DFT results

[LAK on r2SCAN geometries] amorphous Ga2O3, Ga atom (bonded to 4 O; 3.74 Å from the defect) at an O vacancy (charge +2; the missing O was bonded to 3 Ga; nearest metals Ga at 2.4 Å, Ga at 2.7 Å, Ga at 2.8 Å, Ga at 3.0 Å and Ga at 3.0 Å) (remark: such values missed their lab check; a learned potential made the glass): ⁷¹Ga QCC (C_Q) = -9.1 MHz
[LAK on r2SCAN geometries] Ga-Zn-O in the amorphous phase (Ga:Zn at. ratio 2:1), Ga atom (bonded to 4 O at 1.81 to 1.87 Å) (the higher in coupling of 2 such), pristine structure from quench run 7 (remark: such values missed their lab check; a learned potential made the glass): ⁷¹Ga QCC (C_Q) = 12.3 MHz
[r2SCAN] amorphous InGaZnO_x (In/Ga/Zn molar ratio 1/4/1), Ga atom (bonded to 5 O; 2.61 Å from the defect) at interstitial H (charge -1; as H on metal; nearest metals Ga at 1.5 Å, Ga at 2.6 Å, Ga at 2.6 Å, In at 2.9 Å and Zn at 3.2 Å) (remark: such values missed their lab check; a learned potential made the glass; usually not the lowest form at this charge; includes a lasting rearrangement of the glass): ⁷¹Ga QCC (C_Q) = 20.2 MHz, electric field gradient asymmetry parameter = 0.24
[HSE06 on r2SCAN geometries] In-Ga-O in the amorphous phase (In:Ga at. ratio 1:2), Ga atom (bonded to 5 O; 3.76 Å from the defect) at an O vacancy (charge +2; the missing O was bonded to 3 Ga; nearest metals Ga at 1.9 Å, Ga at 2.2 Å, Ga at 2.6 Å, In at 2.8 Å and Ga at 3.1 Å) (remark: such values missed their lab check; a learned potential made the glass; includes a lasting rearrangement of the glass): ⁷¹Ga QCC (C_Q) = -16.9 MHz
[LAK on r2SCAN geometries] Ga-Zn-O in the amorphous phase (Ga:Zn at. ratio 1:2), Ga atom (bonded to 4 O; 3.42 Å from the defect) at interstitial H (charge -1; as H on metal; nearest metals Zn at 1.6 Å, Zn at 1.8 Å, Ga at 3.2 Å, Ga at 3.4 Å and Zn at 3.5 Å) (remark: such values missed their lab check; a learned potential made the glass; usually not the lowest form at this charge; includes a lasting rearrangement of the glass): ⁷¹Ga QCC (C_Q) = 9.3 MHz
[LAK on r2SCAN geometries] amorphous In-Ga oxide (In:Ga = 1:5), Ga atom (bonded to 4 O at 1.82 to 1.90 Å) (the highest in coupling of 3 such), defect-free, quenched sample 8 (remark: such values missed their lab check; a learned potential made the glass): ⁷¹Ga QCC (C_Q) = 21.6 MHz
[r2SCAN with semicore states] Ga-Zn-O in the amorphous phase (Ga:Zn at. ratio 5:1), Ga atom (bonded to 5 O at 1.86 to 2.04 Å) (the higher in coupling of 2 such), pristine structure from quench run 8 (remark: such values missed their lab check; a learned potential made the glass): ⁷¹Ga QCC (C_Q) = 13.6 MHz
[r2SCAN with semicore states] amorphous InGaZnO_x (In/Ga/Zn molar ratio 2/3/1), Ga atom (bonded to 4 O at 1.77 to 1.87 Å), pristine structure from quench run 7 (remark: such values missed their lab check; a learned potential made the glass): ⁷¹Ga QCC (C_Q) = 22.3 MHz